r2SCAN+rVV10 run on monoclinic HfPt4S10 in C2/m, #12, lattice parameters set to HfSn4S10 values finished: average distance from each atom to its closest neighbor = 2.431 Å, ⟨dNN⟩ (Pt site, 6-fold coordination) = 2.424 Å